Computed values

Compound; Space group; Case; Functional; Remark; Result
In5AlN2As4; P3m1; -; r²SCAN+rVV10; -; density of states within about 0.4 eV of the Fermi level 0.078 states/eV per atom
orthorhombic NiPt3TiSi3; No. 35; -; DFT-r2SCAN; doubtful: the cell and its end members may not have kept one structure; energy of mixing from Ni4TiSi3 and Pt4TiSi3 in the Cmm2 structure 14.30 meV/atom
monoclinic VSn2Se6; No. 12; atomically thin sheet, thickness 1 layer; DFT (LDA); -; net moment 0.11 μB per atom
triclinic mercury(II) tellurite; No. 2; substitutional gallium on the mercury site (5-fold site), 1 out of 8; DFT-r2SCAN; -; "net spin moment of the cell 1 μB; largest spin moment on one atom 0.142 μB"
tetragonal Mg6LaCu2; No. 123; neutral magnesium-on-lanthanum antisite, 72-atom supercell, referenced to the pure elements; DFT-PBEsol; -; defect formation energy 1.21 eV
RaCd2Sb2; P-3m1; (11-20) surface, 12.0 Å film; DFT-r2SCAN; -; ionization potential 3.79 eV
tetragonal ScFe4As2; No. 136; (100)-oriented surface, 6.9 Å thick layer; DFT-HSE06; doubtful: it includes the strain energy of another functional's geometry; surface energy 1.31 J/m²
trigonal SrInAlGe2; No. 156; substitutional thallium on the aluminum site, 1 out of 9; DFT-r2SCAN; -; substitution energy 0.65 eV
cubic cesium hexafluorotitanate; No. 225; substitutional vanadium on the titanium site, 1 out of 4; DFT-r2SCAN; -; "net spin moment of the cell 1 μB; largest spin moment on one atom 0.868 μB"
monoclinic InSbS; No. 12; -; rVV10; without LO-TO splitting; top optical phonon 254 cm⁻¹
monoclinic Fe2Pd8Sb; No. 12; (110)-oriented surface, 7.6 Å thick layer; DFT-r2SCAN; -; surface energy 1.65 J/m²
tetragonal V5Al4; No. 139; substitutional niobium on the vanadium site (next to 6 Al and 6 V), 1 out of 15; vdW-DF3-opt1; -; density of states within about 0.4 eV of the Fermi level 0.706 states/eV per atom